Task: estimate the PBE+D3(BJ) result for ScSbSeTe2 (Cm).
Answer: mean distance from the Sc site to its 5 nearest neighbours 2.912 Å